First-principles data

Task: estimate the r2SCAN meta-GGA result for O substituting for F (site 6 of 6) in a sheet of CuV2F12 (8.33% O) (remark: doubtful).
Answer: EA 7.7 eV

Task: estimate the HSE12s result for a (001) surface slab of Mg₂ZnO₃ (~13 Å thick ({100} of the parent cubic lattice), outermost Zn replaced by Hg).
Answer: EA 3.0 eV

Task: estimate the GGA-PBEsol result for Li₂BaSiTe₄ (100) (No. 121) (15.0 Å slab).
Answer: EA 4.4 eV

Q: What does N12 give for BaSnS₃ (010) (No. 62) (7.9 Å slab)?
A: The EA is 3.7 eV.

Task: estimate the HSE12s result for ordered Mg₀.₂Cd₀.₈Se (010) (No. 8) (8.6 Å slab).
Answer: EA 3.9 eV

Q: What does r2SCAN meta-GGA give for the (11-20) surface of KLuO2 (R-3m) (8.4 Å film)?
A: The EA is 1.1 eV.

Q: What does r2SCAN meta-GGA give for potassium tetrachloroaurate (001) (No. 14) (18.1 Å slab)?
A: The EA is 5.1 eV.

Task: estimate the HSE06 hybrid DFT result for CdHg₄ZnS₆ (010) (No. 8) (6.1 Å slab).
Answer: EA 4.2 eV

Task: estimate the HISS result for the (001) surface of Ca2SiO4 (C2/c) (8.9 Å film).
Answer: EA 1.9 eV

Q: What does rVV10 give for a two-dimensional structure of Hf₂Zr₃S₇Se₃ (No. 8) (1 monolayer)?
A: The EA is 5.3 eV.

Q: What does SCAN give for the (11-20) surface of TlCdSbCl6 (P312) (3.4 Å film)?
A: The EA is 4.4 eV.

Q: What does BEEF-vdW give for nickel tungstate (010) (No. 14) (7.0 Å slab)?
A: The EA is 6.6 eV.

Q: What does HSE06 hybrid DFT give for BaMgPF (101) (No. 129) (7.8 Å slab)?
A: The EA is 2.6 eV.

Q: What does HISS give for MgNb₂S₄ (001) (No. 58) (8.4 Å slab)?
A: The EA is 4.0 eV.

Q: What does GGA-PBEsol give for the (001) surface of ZnTa2O6 (P42/mnm) (9.2 Å film)?
A: The EA is 4.9 eV.

Q: What does GGA-PBEsol give for the (010) surface of Cs2Li3Br5 (C2/m) (8.7 Å film)?
A: The EA is 1.8 eV.

Q: What does DFT-LDA give for BeZnSe₂ (010) (No. 26) (13.2 Å slab)?
A: The EA is 3.6 eV.

Task: estimate the GGA-PBEsol result for K₃H₂F (100) (No. 71) (3.9 Å slab).
Answer: EA 0.6 eV

Q: What does HISS+SOC give for the (11-20) surface of RbZnP (P-6m2) (8.1 Å film)?
A: The EA is 1.7 eV.

Q: What does GGA-PBEsol give for I substituting for Br in a sheet of C3NH5Br (25% I) (remark: doubtful: the cell isn't fully relaxed)?
A: The EA is 3.0 eV.

Q: What does rVV10 give for a two-dimensional structure of GeSbTe₃ (No. 148) (2-layer stack)?
A: The EA is 4.7 eV.

Task: estimate the r2SCAN meta-GGA result for BaHfSe₃ (001) (No. 63) (5.2 Å slab).
Answer: EA 3.3 eV

Q: What does r2SCAN+rVV10 give for a two-dimensional structure of HfSnSSe₃ (No. 6) (1 monolayer)?
A: The EA is 6.1 eV.

Q: What does r2SCAN meta-GGA give for Zn₆S₅Se (101̄0) (No. 157) (11.4 Å slab)?
A: The EA is 3.3 eV.

Q: What does PBEsol+D3(BJ)+SOC give for a two-dimensional structure of Sr₂SeBr₂ (No. 166) (2-layer stack)?
A: The EA is 3.3 eV.

Task: estimate the HSE06+D3 result for a sheet of HfPt2S3Se3 (Cm) (1 layer) (remark: doubtful).
Answer: EA 4.6 eV

Task: estimate the HSE06 hybrid DFT result for CaAg₂SiSe₄ (100) (No. 23) (10.6 Å slab).
Answer: EA 4.4 eV

Q: What does rMS-RPBEl give for In₃AsS₃ (010) (No. 8) (4.0 Å slab) (remark: doubtful)?
A: The EA is 4.0 eV.

Q: What does r2SCAN meta-GGA give for a neutral O vacancy (V_O) (next to 2 Ge and 1 Pd) in a sheet of Pd₂GeO₆ (27-atom supercell) (remark: doubtful)?
A: The EA is 6.4 eV.

Q: What does HISS give for ScAl₅N₆ (101̄0) (No. 157) (14.3 Å slab)?
A: The EA is 2.1 eV.

Q: What does r2SCAN meta-GGA give for CsThS₂F (010) (No. 11) (8.4 Å slab)?
A: The EA is 1.9 eV.

Q: What does GGA-PBEsol give for Ga₂BN₂P (100) (No. 44) (8.0 Å slab)?
A: The EA is 4.0 eV.